DFT results

r2SCAN+rVV10 gives triclinic Ga6As3PN2 [P1] an electron band mass of 0.11 m_e. PBE+D3(BJ) predicts that Al6As2PSb3 [Cm] has an electron band mass of 0.12 m_e. r2SCAN+D4 gives rhombohedral Sb2SeTe2 [R3m] an electron band mass of 0.12 m_e. r2SCAN predicts that HfTiSn2S8 [C2/m] has an electron band mass of 0.26 m_e. LDA gives rhombohedral CsBiF6 [R-3] an electron band mass of 0.92 m_e. PBEsol predicts that triclinic LaYTa2O8 [P1] has an electron band mass of 1.22 m_e. rev-vdW-DF2 predicts that monoclinic InGa2Al3P6 [Cm] (remark: doubtful) has an electron band mass of 0.36 m_e. r2SCAN predicts that monoclinic ordered In0.4Ga0.2Al0.4Sb [Cm] has an electron band mass of 0.04 m_e. PBE predicts that a 2D sheet of monoclinic InGa2Se2S [Cm] (2-layer) has an electron band mass of 0.17 m_e. r2SCAN+D3(BJ) predicts that InGaS2 [P-3m1] has an electron band mass of 0.20 m_e. PBE gives monoclinic Be6TeSe5 [Cm] (remark: doubtful) an electron band mass of 0.35 m_e. r2SCAN predicts that TiSnGe4O12 [C2] (remark: doubtful) has an electron band mass of 0.77 m_e.